First-principles data

Formula, Symmetry, Case, Functional, Energy difference ΔE with respect to the unstrained lattice [meV per atom], Uniaxial stress (tension positive) [GPa]
monoclinic ScAlN2, #12, -1% axial strain in the [001] direction, PET-OMat-S (machine-learned potential), 1.125, -3.586